Simulation summary

Calculations on Ta4Co5 [I4/mmm] with SevenNet-0 (machine-learned potential) yield a ΔH_f of -0.25 eV per atom.